Computed values

Crystal	Symmetry	Case	Theory	Surface energy [J/m2]
RbGdPdO3 (rubidium gadolinium palladium oxide)	No. 12	(0 0 1) surface plane	DFT (r2SCAN)	0.4